DFT results

Calculations on La3MnCo8 (R3m) with r2SCAN meta-GGA yield a resistivity–mean free path product along the worst axis of 62.6 ×10⁻¹⁶ Ω m².
With r2SCAN meta-GGA, we obtain for MgTiRuRh (F-43m) a bulk modulus B of 180 GPa.